[hybrid DFT (HSE06)] (001) SrPdIn surface in Pnma, 8.5 Å film: density of states within about 0.2 eV of the Fermi level = 0.557 states/eV per atom
[B1WC] KVCl6 in F-43m: theoretical widest gap near the Fermi level = 1.827 eV, theoretical gap between filled and empty levels = 1.827 eV
[DFT (PBEsol)] In₆AsSb₅ in Amm2: elastic Debye temperature = 187.0 K
[DFT (LDA)] Mg4Zn2CoNiF16 in P-1: largest spin moment on one atom = 2.542 μB
[DFT (r2SCAN)] TiPd4Au3 in I4/mmm: density of states within about 0.4 eV of the Fermi level = 0.490 states/eV per atom
[r2SCAN+SOC] Ba3Pt7Sn2 in C2/m: density of states within about 0.4 eV of the Fermi level = 0.392 states/eV per atom
[r2SCAN+SOC] (101) Mg₅Pt₃ surface in I4/mcm, 7.0 Å film: theoretical band gap = 0.00 eV
[DFT (r2SCAN)] Ga₃Al₄P₆As in R3m, Pb on the Ga site (next to 4 P), 1 in 9 (remark: doubtful): net spin moment of the cell = 0.250 μB, largest spin moment on one atom = 0.032 μB